{"formula": "monoclinic HfO2", "sg": "P21/c", "case": "Lu on Hf's site next to Nb on Hf's site, in its lowest form at each charge", "xc": "DD-r2SCAN", "remark": "not checked against measurements", "relaxation volume (charge +1, Fermi level at the valence band top) [Å³]": 1.0, "relaxation volume (charge +1, Fermi level at the conduction band bottom) [Å³]": 2.3}
{"formula": "4H-SiC", "case": "Ga on the Si site adjacent to a H interstitial defect (Ga_Si–H_i), ground-state configuration in each charge state", "xc": "r2SCAN", "remark": "the pair may not be bound; not checked against measurements", "relaxation volume (charge -2, Fermi level at the valence band top) [Å³]": 7.4, "relaxation volume (charge -2, Fermi level at the conduction band bottom) [Å³]": 6.7, "slope of the formation energy with tensile biaxial strain in the (001) plane (charge -2, Fermi level at the valence band top) [meV/%]": -94, "slope of the formation energy with tensile strain under uniaxial stress along [100] (charge -2, Fermi level at the valence band top, minimum over orientations) [meV/%]": -41, "slope of the formation energy with tensile strain under uniaxial stress along [100] (charge -2, Fermi level at the valence band top, maximum over orientations) [meV/%]": -36}